First-principles data

Compound  Case  Theory  Remark  Log10 of the uptake rate on Ru(0001) over that on AlN (150 °C)  Log10 of the uptake rate on Ru(0001) over that on AlN (250 °C)  Log10 of the uptake rate on Ru(0001) over that on AlN (350 °C)
clean Ru(0001) versus NH$_2$/NH$_3$-terminated AlN(0001) (3:1 ratio, all topmost Al atoms capped)  initial uptake of bis(ethylcyclopentadienyl)ruthenium after the inhibitor (dimethylamino)trimethylsilane (100 Pa; a layer with a one-molecule gap in each cell wherever it stays), under 10 Pa of precursor  transition-state theory on rev-vdW-DF2//r2SCAN+rVV10 (no better than guessing on published processes)  this method missed its lab check on sticking probabilities; first steps on ideal surfaces, not a film's selectivity; this approach missed its lab check on selectivity; uptake on AlN may be too low; uptake on Ru(0001) may be too high  37.0  30.8  26.5